- NaAgCu2Cl4 in I-42m: r2SCAN shifted to the HSE06 gap static refractive index n(0) 1.82, high-frequency relative permittivity 3.33, n(589 nm) 1.89, birefringence in the long-wavelength limit 0.001, birefringence at 589 nm 0.000, direct absorption edge (α = 1 μm⁻¹) 2.63 eV
- AgInCr$_{4}$Se$_{8}$ in No. 216: r2SCAN shifted to the HSE06 gap static refractive index n(0) 3.17, high-frequency relative permittivity 10.1, n(589 nm) 3.77, direct absorption edge (α = 1 μm⁻¹) 1.49 eV, calculated blueshift of the absorption onset from the bandgap 0.82 eV, direct absorption edge (α = 10 μm⁻¹) 1.86 eV
- CuFeRhS$_{4}$ in No. 91: r2SCAN shifted to the HSE06 gap static refractive index n(0) 5.01, high-frequency relative permittivity 25.1, n(589 nm) 3.76, birefringence in the long-wavelength limit 0.102, birefringence at 589 nm 0.140, direct absorption edge (α = 1 μm⁻¹) 0.54 eV
- CaRuBO5 in C2/c: r2SCAN shifted to the HSE06 gap static refractive index n(0) 2.70, high-frequency relative permittivity 7.29, n(589 nm) 3.46, birefringence in the long-wavelength limit 0.376, birefringence at 589 nm 0.882, direct absorption edge (α = 1 μm⁻¹) 2.20 eV
- K$_{2}$PbCdO$_{4}$ in No. 10: r2SCAN shifted to the HSE06 gap static refractive index n(0) 2.00, high-frequency relative permittivity 4.00, n(589 nm) 2.09, birefringence in the long-wavelength limit 0.144, birefringence at 589 nm 0.165, direct absorption edge (α = 1 μm⁻¹) 3.01 eV
- C$_{6}$S$_{4}$I$_{4}$ in No. 2: r2SCAN+rVV10 shifted to the HSE06 gap static refractive index n(0) 2.18, high-frequency relative permittivity 4.75, n(589 nm) 2.36, birefringence in the long-wavelength limit 0.408, birefringence at 589 nm 0.603, direct absorption edge (α = 1 μm⁻¹) 2.04 eV
- rosenhahnite (Ca$_{3}$Si$_{3}$O$_{8}$(OH)$_{2}$): r2SCAN shifted to the HSE06 gap static refractive index n(0) 1.63, high-frequency relative permittivity 2.66, n(589 nm) 1.64, birefringence in the long-wavelength limit 0.020, birefringence at 589 nm 0.021, Abbe number V$_{d}$ 71; vs expt.: refractive index = 1.64 (rosenhahnite, at 589 nm, triclinic)
- BaV(SO$_{4}$)$_{2}$ in No. 148: r2SCAN+U shifted to the HSE06 gap static refractive index n(0) 1.69, high-frequency relative permittivity 2.87, n(589 nm) 1.71, birefringence in the long-wavelength limit 0.021, birefringence at 589 nm 0.022, Abbe number V$_{d}$ 68